* wurtzite GaN (P63mc), vacancy of N, charge 0, spin 1/2, about Cs symmetry: r2SCAN on HSE06 geometries net spin on all the Ga atoms 0.63 electrons, net spin on all the N atoms 0.37 electrons